{"formula": "Al3Mn2Li3O8", "sg": "R-3m", "case": "H in an interstitial position", "xc": "r2SCAN+U", "H binding energy (one added atom) [eV]": -2.32, "change in cell volume induced by one extra hydrogen atom [Å3]": 11.2, "net cell magnetic moment change ΔM for one added H atom [Bohr magnetons]": 1}
{"formula": "MoGeSi", "sg": "I4mm", "case": "H in an interstitial position", "xc": "r²SCAN", "remark": "in a cell of 15 atoms", "H binding energy (one added atom) [eV]": -1.21, "change in cell volume induced by one extra hydrogen atom [Å3]": 3.5}
{"formula": "BiSc5Sb4", "sg": "P63/mmc", "case": "H in an interstitial position", "xc": "r2SCAN+rVV10", "H binding energy (one added atom) [eV]": -0.63, "change in cell volume induced by one extra hydrogen atom [Å3]": 2.5, "net cell magnetic moment change ΔM for one added H atom [Bohr magnetons]": 0.00}
{"formula": "Hf2MgN3", "sg": "Immm", "case": "H in an interstitial position", "xc": "r²SCAN", "H binding energy (one added atom) [eV]": -1.53, "change in cell volume induced by one extra hydrogen atom [Å3]": 3.5, "net cell magnetic moment change ΔM for one added H atom [Bohr magnetons]": 0.00}
{"formula": "CaInGe2Te4", "sg": "R-3m", "case": "interstitial H", "xc": "r²SCAN", "H binding energy (one added atom) [eV]": -0.55, "change in cell volume induced by one extra hydrogen atom [Å3]": 23.3, "net cell magnetic moment change ΔM for one added H atom [Bohr magnetons]": 0.00}
{"formula": "Ga2NiSc", "sg": "Cmcm", "case": "H in an interstitial position", "xc": "r²SCAN", "remark": "in a cell of 16 atoms", "H binding energy (one added atom) [eV]": -0.01, "change in cell volume induced by one extra hydrogen atom [Å3]": 2.3}
{"formula": "Sc5Ni2Sn", "sg": "I4/mcm", "case": "interstitial H", "xc": "r²SCAN", "H binding energy (one added atom) [eV]": 1.20, "change in cell volume induced by one extra hydrogen atom [Å3]": 0.0, "net cell magnetic moment change ΔM for one added H atom [Bohr magnetons]": -2.5}
{"formula": "Zn4Pd30As", "sg": "Amm2", "case": "H in an interstitial position", "xc": "r²SCAN", "H binding energy (one added atom) [eV]": 0.38, "change in cell volume induced by one extra hydrogen atom [Å3]": 1.6, "net cell magnetic moment change ΔM for one added H atom [Bohr magnetons]": -2.11}